First-principles data

CaGeN [C2/m], (22-1) surface by DFT-r2SCAN -> surface energy 0.52 J/m²